Calculations on a (110)-oriented surface of Ca2Ti2MnO8 (C2/m) (10.4-Å-thick slab) with r²SCAN (remark: doubtful: it includes the strain energy of another functional's geometry) yield an E_surf of 1.0 J m-2.
Calculations on a neutral missing O atom in MgO (R-3m) (biaxially strained by -2.4% in the (111) plane, cell of 32 atoms) with HSE06 yield a computed largest eigenvalue gap in the neighborhood of the Fermi level of 4.322 eV and a computed HOMO-LUMO gap of 4.322 eV. Experimentally, undoped MgO (phase not stated) has a band gap of 7.8 eV (bulk value, approximate).
Calculations on a neutral O self-interstitial in tetragonal MoO2 (supercell size: 24 atoms) with revPBE (remark: doubtful) yield an electronic density of states near the Fermi level (within about 0.4 eV) of 0.526 states/eV per atom, a spin polarization ratio near the Fermi energy of 5.28 %, a M_tot per cell of 1.428 Bohr magnetons and a highest spin moment of any atom of 0.625 Bohr magnetons.
With GGA-PBEsol, we obtain for a (100)-oriented surface of YAgTe2 (P-421m) (13.8-Å-thick slab) a mean distance to the closest neighbouring atom of 2.821 Å, a slab thickness between the outermost nuclei of 13.91 Å and a smallest interatomic separation of 2.688 Å.
Calculations on the (010) surface of Fe3Co (Immm) (4.0 Å film) with r²SCAN yield an electronic density of states near the Fermi level (within about 0.2 eV) of 0.713 states/eV per atom, a spin polarization ratio near the Fermi energy of -68.70 % and a highest spin moment of any atom of 2.904 Bohr magnetons.
Calculations on a (110)-oriented surface of zinc-blende GaN (4.8-Å-thick slab) with GGA-PBE yield an ionization potential of 5.6 eV. As measured, GaN (P63mc) has an ionisation energy of 7.5 eV (p-type; sum of electron affinity and band gap).
With GGA-PBEsol, we obtain for a neutral missing Ru atom in RuC2 (Pmmn) (supercell size: 24 atoms) an electronic density of states near the Fermi level (within about 0.4 eV) of 0.482 states/eV per atom.
Calculations on Sn4Ge3 (C2/m) with GGA-PBEsol yield an electronic density of states near the Fermi level (within about 0.2 eV) of 0.474 states/eV per atom.
With r2SCAN+rVV10, we obtain for a neutral missing N atom (next to 3 Si) in Ge3Si3N8 (P-6) (supercell size: 28 atoms) a highest spin moment of any atom of 0.106 Bohr magnetons.
With SevenNet-0+D3(BJ) (machine-learned potential), we obtain for a neutral missing Sn atom (site 1 of 2) in SnSiO4 (P2) (36 atoms per supercell, pure elements as reference) an energy of formation of 8.1 eV.
Calculations on zinc-blende GaAs (F-43m) with WC (remark: doubtful: the gap is so narrow that the bands may be crossed or inverted) yield a computed bandgap energy of 0.1 eV. In experiments on it, the band gap is 1.42 eV (cubic, direct).
Calculations on Sc2InGaN4 (I4/mmm) with MACE-MPA-0 (machine-learned potential) yield an atomic volume of 12 Å3/atom.